Computed values

| Crystal | Symmetry | System | Method | Remark | Result |
|---|---|---|---|---|---|
| wurtzite AlN | P63mc | C on Al's site, net spin 1 μB at charge 0 and 0 μB at charge -1 | HSE06 hybrid DFT | - | acceptor ionization energy (0/−) 4.02 eV; (0/−) acceptor level below the conduction band 1.57 eV |
| alpha-As2Se3 | - | Au_As center, site 4e (3 × Se, mean bond length 2.43 Å) | HSE06 hybrid DFT | spin-orbit coupling matters here, and is left out; less sure for a partly filled d or f shell | (−/2−) double acceptor level above the valence band 1.49 eV; (−/2−) double acceptor level below the conduction band 0.55 eV |